| formula | system | theory | ⟨d(N–O)⟩ over 2 O neighbors of the defect N [Å] |
|---|---|---|---|
| baddeleyite-type hafnium dioxide | Nᵢ, q = +2, point group C1 | HSE06 at r2SCAN's lattice | 1.350 |